formula	space group	case	theory	result
MgMnZn6(0 1 0) slab	Amm2	4.1 Å thick	r2SCAN meta-GGA	DOS within ~0.2 eV of E_F 0.407 states/eV per atom; largest atomic spin magnetic moment 3.808 Bohr magnetons
Ni5Si3	P63/mcm	neutral Ni vacancy (5-fold site), 32-atom supercell	r2SCAN meta-GGA	mean outward relaxation of the nearest neighbours around the defect -0.059 Å; maximum displacement of a host atom from its unrelaxed position 0.129 Å